| Crystal | Functional | Remark | Defect formation energy (DFE) [eV] |
|---|---|---|---|
| Sn-doped HfO₂ (isolated dopant, Δμ(O) = −3 eV) | r2SCAN (Freysoldt) | Fermi level 2 eV below the conduction edge | 0.578 |